formula; space group; case; functional; frequency below which heat is carried (50%) [cm-1]; frequency below which heat is carried (90%) [cm-1]
tetragonal Sn3Ba4O10; I4/mmm; at 600 K; r²SCAN; 65; 292
trigonal InYTeO6; P-31c; at 600 K; r²SCAN; 61; 171
kotoite-type Cd3B2O6; -; at 600 K; r²SCAN; 47; 217
tetragonal W2BiAgO8; I-4; at 300 K; r²SCAN; 46; 306
hexagonal SnCuGd3S7; P63; at 300 K; r²SCAN; 33; 79
rhombohedral Rb2SnI6O18; R-3; at 600 K; r²SCAN; 35; 188
Zn4SeS3; R3m; at 600 K; r²SCAN; 43; 97
monoclinic AsS2; C2; at 300 K; r2SCAN+rVV10; 41; 126
Mg2HfO4; C2/m; at 300 K; r²SCAN; 57; 256
monoclinic SrGeS2; Pm; at 300 K; r²SCAN; 55; 143
BaCaCuO3; C2/m; at 300 K; r²SCAN; 60; 218
Y2NiPdO6; P21/c; at 300 K; r2SCAN+U; 67; 206
orthorhombic Mg2SrO3; Immm; at 600 K; r²SCAN; 130; 430
YOF; Pbca; at 600 K; r²SCAN; 75; 249
triclinic VO2; P-1; at 300 K; r2SCAN+U; 77; 304
orthorhombic ordered Sn0.5Ge0.5Se; Pmc21; at 300 K; r2SCAN+rVV10; 40; 97
Mg3B7O13F; R3c; at 600 K; r²SCAN; 100; 233
monoclinic PtFeNa4O6; C2; at 300 K; r2SCAN+U; 76; 197
monoclinic Au2BaGeSe2S2; C2; at 600 K; r2SCAN+rVV10; 25; 63
orthorhombic Cr2MgO4; Cmcm; at 300 K; r2SCAN+U; 99; 291
trigonal VBaTeO6; P-31c; at 600 K; r²SCAN; 56; 223
cubic VYBa2O6; Fm-3m; at 300 K; r²SCAN; 98; 213
orthorhombic HfLa2Se5; Pnma; at 300 K; r²SCAN; 37; 111
orthorhombic SnBaSi2O6; Cmcm; at 600 K; r²SCAN; 58; 591
InAlSb2; P-4m2; at 300 K; r2SCAN+rVV10; 35; 77
AgMnCrS4; Imma; at 300 K; r²SCAN; 47; 163
monoclinic Ga2S3; Cm; at 300 K; r2SCAN+rVV10; 48; 120
orthorhombic InPdAgO4; Imma; at 300 K; r²SCAN; 57; 293
orthorhombic NiLaB3O7; Cmme; at 600 K; r2SCAN+U; 103; 677
tetragonal ZrBaN2; P4/nmm; at 300 K; r²SCAN; 84; 444
Ba2CaGa2As4; C2/m; at 600 K; r2SCAN+rVV10; 42; 97
monoclinic LaSc3B4O12; C2/c; at 300 K; r²SCAN; 90; 275